Simulation summary

compound & case & theory & remark & C_Q (e²qQ/h) of ⁷¹Ga [MHz] \\
\hline
low-density amorphous InGaZnO$_4$ (5.24 g/cm³) & Ga atom (bonded to 4 O at 1.80 to 1.91 Å), defect-free, quenched sample 5 & r²SCAN with semicore states & such values missed their lab check; a learned potential made the glass & 19.7 \\